DFT results

Crystal, Symmetry, System, Theory, Remark, Result
bare Ir(111) surface, -, "band of the symmetric C-H stretch of CH3 bonded to C (the higher in wavenumber of 2 such; one mode per cell) at the reacting site after the step ZnEt2 → ZnEt* + Et*, simulation cell of 1.0 nm²", DFT-PBEsol, the product may have lower forms, mean bond distance of the stretching bonds 1.106 Å
isolated Ti adatom on strained Co(0001) (in-plane ε_xx = ε_yy = −1.5%), -, -, r²SCAN+rVV10, not checked against measurements, hopping barrier along the easiest diffusion direction 0.099 eV
amorphous Ga-Zn-O with Ga:Zn = 2:1, -, "Ga atom (bonded to 4 O; 3.79 Å from the defect) at an O vacancy holding one H (charge -1; as H on metal; the missing O was bonded to 3 Ga; nearest metals Ga at 1.2 Å, Ga at 1.8 Å, Ga at 2.8 Å, Ga at 2.9 Å and Zn at 3.5 Å)", LAK on r²SCAN geometries, such values missed their lab check; a learned potential made the glass; metals trap two of the electrons, ⁷¹Ga C_Q -26.0 MHz
bilayer of BiTeI (Te-Bi-I from the bottom) on BiTeI (I-Bi-Te from the bottom) in AcB CbA stacking, -, "stacking order: bottom → top, anions: uppercase", rev-vdW-DF2, not checked against measurements; sensitive to the choice of valence shells, interlayer spacing d (between the facing atomic planes) 3.210 Å
a shorted capacitor of polar (Pca21) Hf0.5Zr0.5O2 (111) between Pt(111) electrodes, -, "6 cation planes thick, ordered alloy, fcc Pt strained to fit the film, abrupt single-domain model, polarization counted from cubic fluorite, with 1/2 O added for each outermost cation at its top interface, polarized away from the top interface, at the interface that the polarization points toward", r²SCAN+rVV10, not checked against measurements; an electrode reconstructed, 2D density of O(film)···Pt(electrode) close contacts 6.6 per nm²; length of the shortest contact between oxygen in the film and platinum in the electrode 2.06 Å; average O(film)–Pt(electrode) contact distance 2.11 Å; 2D density of Hf(film)···Pt(electrode) close contacts 13.3 per nm²; length of the shortest contact between hafnium in the film and platinum in the electrode 2.85 Å; average Hf(film)–Pt(electrode) contact distance 3.28 Å
sublimation 1/2 Ga2(C5H4N)2(Me)4(s) → GaC7H10N(g) (C5H4N has SMILES [c-]1ccccn1), -, "ordered model of a disordered molecular solid, C2/c symmetry, primitive-cell Z = 4", rev-vdW-DF2, this method missed its lab check on differences between like compounds; this functional's sublimation energies depend on the pseudopotentials, "ΔE_sub (static, no vibrations) 164.1 kJ mol⁻¹; heat of sublimation at 298 K 156.0 kJ mol⁻¹"
"InGaZnO4:P (R3m, 11.1% substitution on the Zn site, [P] = 1.4×10²¹ cm⁻³)", -, "gallium and zinc occupying different crystal layers, neutral dopant superlattice, r2SCAN cell parameters of the undoped host, site symmetry m (C_s), SOC excluded", LAK on r²SCAN geometries, "not checked against measurements; the host is distorted throughout the cell; another form is close in energy, and other methods may prefer it", Fermi level position above the conduction band edge of the undoped host in the rigid-band approximation (RBA) at the same electron count 1.309 eV; N(E_F) of the undoped host with rigid bands filled to the same electron concentration 2.1e+21 per eV per cm³
hexagonal lanthanum(III) oxide, -, "N–Si defect pair (N_O–Si_La), charge 0, on the O site with 4 La at 2.37 to 2.45 Å, atom: N with 1 Si at 1.71 Å and 3 La at 2.50 to 2.62 Å, part of the defect", PBEsol ΔSCF on r²SCAN geometries, such values missed their lab check, N 1s core-level binding energy shift relative to substitutional N on the O site in charge state -1 0.64 eV
Cl-terminated m-HfO2(-111) (9.2 Cl nm⁻²), -, "ligand transfer Cl* + HI → I* + HCl, which hands I to a top Hf atom (originally bonded to 4 O and 3 Cl), cell area 1.31 nm²", RPBE//r²SCAN+rVV10, r2SCAN+rVV10 missed its lab check on barriers; a far lower form of the product probably exists; a lower path may exist; includes the strain of a crowded layer; the saddle may be that of another motion, transition-state energy relative to the adsorbed products 0.26 eV
the reaction TiCpCl3* → TiCpCl2* + Cl* on Al-terminated Al3Ti(110) precovered with 5.0 C2H5 per nm², -, 1.4 nm² cell, r²SCAN+rVV10//rev-vdW-DF2, "the same calculation in rev-vdW-DF2 missed its lab check on clean surfaces' barriers; the program warned about an electronic state; the layer rearranges into a higher form than its reference, and a lower one may exist; it binds differently on the clean surface", "transition-state destabilization relative to the clean surface, both energies referenced to the gas (positive = less stable) 0.73 eV"
organosilicate glass (SiCOH) with 25% of the bridging O atoms replaced by CH2 (Si32C16O48H32 supercell), -, "reaction Si-C + CH3OH → Si-OCH3 + H-C of one molecule with one Si-C bond, one bond selected for low E_TS, r = 1.86 Å, θ(Si–C–X) = 108°/111°/114°, nearest neighbors of attacked Si: 3 O and 1 C, of leaving C: 2 H and 2 Si", r²SCAN+rVV10, not checked against measurements; the glass is a bond-switching model, E(pre-reaction complex) − E(empty glass) − E(free molecule) -0.48 eV
reaction Al(acac)I* → AlI* + acac* on Al/Cu-terminated η2-CuAl(001) (axes b < c < a), -, acac: acetylacetonate, r²SCAN+rVV10//rev-vdW-DF2, this method puts whole depositions too far uphill, reaction energy at infinite separation of the adsorbed species 1.21 eV
amorphous InGaZnO_x (In/Ga/Zn molar ratio 3/1/1), -, "O atom (neighbours In at 2.04 Å (which has 4 O), In at 2.05 Å (6 O), In at 2.10 Å (5 O)), melt-quench model no. 6, without defects", DFT-r2SCAN, not checked against measurements; a learned potential made the glass, O 1s BE shift (initial state only) vs. mean O BE of the defect-free film 0.23 eV
Ge (germanium), -, "C–N defect pair (C_Ge–N_Ge), at the measured lattice, charge 0, spin 1/2, about C3v symmetry, nucleus: N with 3 Ge at 1.94 to 1.95 Å, part of the defect, 3.61 Å from the atom with the most spin", DFT-HSE06, -, ¹⁴N isotropic hyperfine coupling constant 3.91 MHz; nitrogen-14 anisotropic hyperfine parameter (A∥ − a)/2 0.31 MHz; ¹⁴N NQCC -4.71 MHz; electric field gradient asymmetry parameter 0.00; net unpaired spin inside the atomic Voronoi polyhedron 0.009 electrons; atomic s spin population ρ_s (PAW sphere) 0.001 electrons
α-Al2O3, R-3c, "La on Al's site next to Zr on Al's site, in its lowest form at each charge", DD-r²SCAN, not checked against measurements, "charge-state -1 relaxation volume, Fermi level pinned to the valence band edge 33.9 Å³; V_rel (q = -1, E_F = CBM) 25.8 Å³"
densified glassy SiO2 with a single Co interstitial, -, "q = -1 e, Fermi level in mid-gap, arithmetic mean over the global-minimum sites of the cells", PBEsol on r²SCAN geometries, not checked against measurements; the glass is a bond-switching model, solution energy relative to bulk Co 5.39 eV; insertion energy relative to an isolated Co atom -0.43 eV
C at the O site in amorphous HfO2 and amorphous SiO2 between TiN(001) electrodes with 1.7 additional O per nm², -, "in the electrode's outer plane at interface 2 (with the amorphous SiO2), at a site bonded to 1 Si + 1 Ti, 8.6×10¹³ per cm²", DFT-HSE06, one site in one model; the defect moves or rebonds away from this site, atoms-in-molecules (AIM) net charge on the carbon atom -0.97 e
polar orthorhombic Hf0.5Zr0.5O2 (space group 29) with cation-site Zn at 3.12% and compensating O vacancies on 1.56% of the O sublattice, -, "coherent with the (001) plane of the polar phase at 0% biaxial strain, in its own most stable orientation, one SQS supercell (Zr16Hf15ZnO63)", r²SCAN+rVV10, -, effective coordination number of O 3.4; average first-shell bond length of O 2.133 Å
rutile-phase GeO2 (space group P42/mnm) with 1.04% of the O atoms replaced by F (7.5×10²⁰ cm⁻³), -, "neutral dopants on a regular lattice, r2SCAN cell of the dopant-free crystal, SOC off", DFT-r2SCAN, the same calculation in HSE06 missed its lab check, "electron optical mass parallel to c for the rigid-band host at equal carrier concentration 0.357 m₀; m_opt,⊥c (undoped host, RBA, matched electron concentration) 0.447 m₀"
diamond cubic Si, Fd-3m, "Au on Si's site next to Te on Si's site, charge +1, spin 1, about C3v symmetry, nucleus: Si with 4 Si at 2.34 to 2.36 Å, 3.86 Å from the atom with the most spin, mean of 6 alike", DFT-HSE06, the ground state is unsure, net unpaired spin inside the atomic Voronoi polyhedron 0.041 electrons; atomic s spin population ρ_s (PAW sphere) 0.002 electrons; local p-channel spin population (PAW-sphere projection) 0.011 electrons; atomic d spin population ρ_d (PAW sphere) 0.004 electrons
Q³ α-cristobalite SiO2(101) surface (4.9 SiOH nm⁻²), -, "band of the antisymmetric deformation of CH3 bonded to Si (6 modes per cell) at the reacting site after the step Hf-O-H* + SiMe3(NMe2) → Hf-O-SiMe3* + HNMe2 (earlier: HfCl4 binds at O-H and loses Cl as HCl, then H2O replaces the grafted group's Cl with OH, releasing HCl (three times)), simulation cell of 1.6 nm²", DFT-PBEsol, such values missed their lab check in r2SCAN+rVV10; another conformer than in r2SCAN+rVV10; the product may have lower forms, ω_harm (intensity-weighted mean) 1384 cm⁻¹
cubic TaC (tantalum monocarbide), Fm-3m, "freestanding NW (wire axis ∥ [100], D = 0.76 nm), 18 atoms/cell, cell formula Ta9C9", DFT-r2SCAN, not checked against measurements, energy ΔE above the bulk crystalline phase (T = 0 K) 0.812 eV per atom; surface excess energy based on nominal area at 0 K 2.21 J/m2
tetragonal Ru2Al3, I4/mmm, "Co diffusing by the vacancy mechanism, on the Ru sublattice, in a pair with one Ru vacancy", RPBE on r²SCAN geometries, not checked against measurements; an upper bound; activation energies built on it missed their lab check, "activation energy for migration within the (001) plane 2.96 eV; upper bound on the migration barrier for three-dimensional diffusion 5.56 eV; highest saddle-point energy for solute jumps, relative to the most stable solute–vacancy pair 2.61 eV"
amorphous In-Ga-O with In:Ga = 1:5, -, "O atom (bonded to 1 In and 2 Ga; 3.59 Å from the defect) at interstitial H (charge -1; as a hydroxyl; nearest metals Ga at 2.2 Å, Ga at 2.3 Å, In at 2.7 Å, Ga at 3.3 Å and Ga at 3.6 Å)", LAK on r²SCAN geometries, "such values missed their lab check; a learned potential made the glass; the structure isn't a minimum in HSE06; it may ionize in a larger cell; metals trap two of the electrons, and in HSE06 such forms are almost never as stable as charge +1", C_Q(¹⁷O) 4.93 MHz